First-principles data

Formula & Case & Functional & Remark & log10(r_net / s⁻¹) per site at 150 °C, competing reactions neglected & log10(r_net / s⁻¹) per site at 250 °C, competing reactions neglected & log10(r_net / s⁻¹) per site at 350 °C, competing reactions neglected \\
\hline
amorphous HfO₂ with 6.7 OH/nm² & reaction Hf(NMe2)4 → HfC8H24N4(H)* (in which the surface's O-H bond parts, with what it took from the surface in brackets; Hf(NMe2)4 = tetrakis(dimethylamido)hafnium) at a full inhibitor layer of butanoic acid (bound by nPrCOOH + OH* → C4H7O2* + H2O; 5.0 per nm²), less one molecule per cell,, surface cell area 1.19 nm², p = 10 Pa & transition-state theory on optB88-vdW//r2SCAN+rVV10 & not checked against measurements; a product has no bond to the surface, and might desorb; one patch of a glass that a learned potential made; the product can fall back, so it assumes a further step that takes 1 s; with estimated vibrations & -17.8 & -18.3 & -18.7 \\